Formula; Space group; Method; Remark; Energy relative to the composition-weighted average of InAlN₂ and InGaN₂ in their R-3m forms [meV per atom]
GaAl₂In₃N₆; C2/m, no. 12; LDA; doubtful: it includes the strain energy of another functional's geometry; 3.658